Computed values

compound, space group, system, functional, remark, static relative permittivity, measured
monoclinic BaClH₃Sr, #12, -, DFT-r2SCAN, -, 11.3, -
tetragonal CdKNaS₄Sn, #82, -, DFT-PBEsol, -, 9.7, -
orthorhombic K₃S₂Se₂Ta, #42, same cell size and shape as Rb₃TaS₂Se₂, DFT-PBEsol, -, 9.6, -
trigonal K₂O₃S, #164, -, DFT-r2SCAN, -, 6.9, -
tetragonal BeCd₄S₅, #82, at 0.5 GPa, DFT-r2SCAN, -, 9.0, -
tetragonal CaCu₂SiTe₄, #121, -, DFT-r2SCAN, -, 10.6, -
beta-O₇Si₂Y₂, -, "+2% (001) biaxial strain, out-of-plane dimension fixed", DFT-PBEsol, -, 9.8, -
tetragonal Cu₄Te₄Ti, #121, at 8 GPa, DFT-PBEsol, doubtful, 15.3, -
monoclinic GeMg₃O₈Zn₃, #12, -, DFT-PBEsol, -, 13.2, -
orthorhombic HfO₄Zn₂, #65, -, DFT-PBEsol, -, 24.6, -
cubic AgBrCl₃Na₃, #221, -, DFT-r2SCAN, -, 8.1, -
tetragonal CdLi₂S₄Sn, #121, +1.5% (001) biaxial strain, DFT-r2SCAN, -, 7.9, -
Ga2Sc2AlN5, R3m, at 12 GPa, DFT-PBEsol, -, 36.7, -
rhombohedral perovskite KNbO₃, -, -, DFT-r2SCAN, -, 33.6, "KNbO3 (Amm2): static permittivity 700 (293 K, approximate value)"
GaPbIO6, P312, -0.5% biaxial strain in the (0001) plane, DFT-r2SCAN, -, 16.9, -
Sr2MgCrO6, I4/m, -, DFT-r2SCAN, doubtful, 46.5, -
monoclinic LiLu₂O₆Ta, #14, -, DFT-r2SCAN, -, 33.7, -
trigonal CsKSSe, #156, -, DFT-PBEsol, -, 6.3, -
monoclinic Al₂MgSSe₃, #8, -, DFT-PBEsol, -, 8.2, -
zinc-blende ZnSe, F-43m, -, r²SCAN+D3(BJ), -, 9.3, static permittivity 9.2 (300 K)
ScAgS2, P3m1, -, DFT-PBEsol, -, 18.4, -
triclinic Cs₂HfNa₂SSe₃, #1, -, DFT-r2SCAN, -, 7.2, -
LuAgO2, P63/mmc, -, DFT-r2SCAN, -, 10.3, -
tetragonal OPoSr₂, #129, shear strain of +1.5% between the [001] and [110] directions, DFT-PBEsol, -, 14.3, -
tetragonal GeO₄Ti, #119, -, r²SCAN+D3(BJ)-ATM, -, 16.2, -
rhombohedral Ag₃LiS₃SeTi, #160, -, DFT-r2SCAN, doubtful: two programs disagree under PBEsol, 19.3, -
Li2SiSe3, Cc, -, DFT-r2SCAN, -, 7.2, -
tetragonal AlHO₃Sr₂, #107, "+3% (110) biaxial strain, out-of-plane dimension fixed", DFT-PBEsol, -, 14.0, -
cubic H₆Na₂Pd, #225, "ε_[001] = +2%, uniaxial", DFT-PBEsol, -, 7.7, -
orthorhombic Ca₂O₄Sn, #55, -, r²SCAN+D3(BJ)-ATM, -, 11.4, -
SrGeSO6, P312, -, DFT-r2SCAN, -, 9.9, -
rhombohedral Br₂Li₄NNa, #166, -, DFT-PBEsol, -, 9.3, -